- silver thiophosphate in #31: DFT-r2SCAN net magnetization 0.00 μ_B/atom
- Y₃Ag₄Zn₄ in #71: DFT-r2SCAN net magnetization 0.00 μ_B/atom
- TiO2-II in Pbcn: DFT-r2SCAN net magnetization 0.00 μ_B/atom
- Gd₂Hg in #139: DFT-r2SCAN net magnetization 5.38 μ_B/atom
- CaLaPt in #123: DFT-r2SCAN net magnetization 0.00 μ_B/atom
- Gd₃Pd₅ in #63: DFT-PBEsol (remark: the magnetic order is undecided) net magnetization 0.89 μ_B/atom
- Ta₄GaB in #125: DFT-r2SCAN net magnetization 0.00 μ_B/atom
- NaSrAu₂In₂ in #31: DFT-r2SCAN net magnetization 0.00 μ_B/atom